Computed values

With r²SCAN, we obtain for NaBi2 in Fd-3m a formation energy of -0.14 eV per atom. Calculations on Mg4PbP2Bi2 in P4/mmm, No. 123 with PBE (remark: doubtful: it includes the strain energy of another functional's geometry) yield a formation energy of -0.18 eV per atom. With PBEsol, we obtain for Sc2AlN3 in P-3m1, No. 164 a formation energy of -1.77 eV per atom. Calculations on ZrCrN2 in P4/mmm, No. 123 with PBEsol yield a formation energy of -1.18 eV per atom. Calculations on Ga2NP in P3m1, No. 156 with r²SCAN+D3(BJ) yield a formation energy of -0.09 eV per atom. With PBE, we obtain for TiV2Co9 in R3m, No. 160 a formation energy of -0.19 eV per atom. With PBE, we obtain for TiFe6Ge6 in P6/mmm, No. 191 a formation energy of -0.22 eV per atom. With LDA, we obtain for Nb3Ti2Si3 in P63/mcm, No. 193 (remark: doubtful: it includes the strain energy of another functional's geometry) a formation energy of -0.72 eV per atom. Calculations on Si2GeP4 in P21/m with PBE yield a formation energy of 0.13 eV per atom. With PBEsol, we obtain for HfGeSi2O8 in C2/m, No. 12 a formation energy of -2.64 eV per atom. With PET-OMat-S (machine-learned potential), we obtain for CuPbP2 in I-42d, No. 122 a formation energy of 0.14 eV per atom. Calculations on hexagonal cadmium selenide with SCAN (remark: doubtful: it includes the strain energy of another functional's geometry) yield a formation energy of -0.70 eV per atom. In the lab, CdSe (P63mc) shows a formation enthalpy of -136 kJ/mol (hexagonal).